Calculated properties

1. pristine p(2×2)-reconstructed Si(100) with buckled dimers, Ta atom (in Cl4Ta; bonded to 4 Cl, and to Si of the surface) of reacted TaCl5 (split into Cl4Ta (on Si) and Cl (on Si)), surface coverage 0.85 nm⁻²: r²SCAN on r²SCAN+rVV10 geometries (remark: other products may be lower) initial-state Bader charge of Ta (no core hole) 1.88 e
2. a-InGaZnO (In:Ga:Zn = 2:2:1), Zn atom (bonded to 4 O at 1.91 to 2.02 Å), melt-quench model no. 8, without defects: DFT (r2SCAN) (remark: such values missed their lab check; a learned potential made the glass) C_Q (e²qQ/h) of ⁶⁷Zn 17.4 MHz, asymmetry parameter of the nuclear quadrupole interaction 0.80
3. layered hexagonal (held flat) GaN with In on 41.7% of the cation sites, stress-free, one quasi-random Ga28In20N48 cell: DFT-PBEsol (remark: not checked against measurements) lattice parameter a 3.479 Å, lattice constant c 4.858 Å
4. oxygen interstitial (O_i) in a-In-Ga-Zn-O with In:Ga:Zn = 1:3:2, at a site where it rests at charge 0 as a peroxide ion, with O bonded to Ga at 1.87 Å, Zn at 2.03 Å, and O bonded to Zn at 2.13 Å, In at 2.20 Å, Fermi level at the conduction band minimum, against ½O2: HSE06 (relaxed in HSE06) (remark: a learned potential made the glass; not checked against measurements, and a related check on crystals missed; one site in one model; includes a lasting rearrangement of the glass) energy required to form the defect in charge state 0 0.84 eV